Simulation summary

Calculations on ThCr2Si2-type Co₂LaP₂ [I4/mmm, #139] with r2SCAN yield a Fermi-level DOS projected onto La 5d orbitals (per eV per La atom) of 0.48, a Fermi-level DOS projected onto La 4f orbitals (per eV per La atom) of 0.11, a Fermi-level DOS projected onto Co 3d orbitals (per eV per Co atom) of 0.56 and a Fermi-level DOS projected onto P 3p orbitals (per eV per P atom) of 0.26. With r2SCAN, we obtain for CeO₆Se₂ [P2₁/c, #14] a computed band gap Eg of 1.48 eV. Calculations on Cs4MgCl6 [R-3c] with r2SCAN+rVV10 shifted to the HSE06 gap yield a static refractive index n(0) of 1.63, an electronic contribution to the dielectric constant of 2.65, an optical constant n at 589 nm of 1.65, an optical birefringence (λ → ∞) of 0.010, a 589 nm birefringence of 0.010 and an Abbe coefficient of 50. With r2SCAN+U shifted to the HSE06 gap, we obtain for F₁₁LaMo₂ [Ibam, #72] a threshold energy for direct absorption of 1 per micrometer of 3.73 eV, a computed E_onset − Eg of 0.85 eV, a threshold energy for direct absorption of 10 per micrometer of 4.61 eV, a 589 nm absorption coefficient due to k-conserving transitions of 0.00 per μm and an ideal PCE at 0.5 μm absorber thickness (direct transitions only) of 1.1 %.